Calculated properties

formula; space group; system; functional; density of states within about 0.2 eV of the Fermi energy [states/eV per atom]
Rh₂NiAl₄; No. 166; -; HISS; 0.213
Fr2TaCl6; Fm-3m; (111) surface, 18.0 Å film; GGA-PBEsol; 1.241